| compound | symmetry | system | method | result |
|---|---|---|---|---|
| TaAg₂SbO₆ | Pmn2₁ | - | r2SCAN+rVV10 | formation energy per atom -1.71 eV atom⁻¹ |
| D03 GaFe₃ | Fm3̄m | compare: structure | RPBE against the same structure relaxed again | ΔE (RPBE) relative to the lower-lying structure in the trial report 50 meV per atom |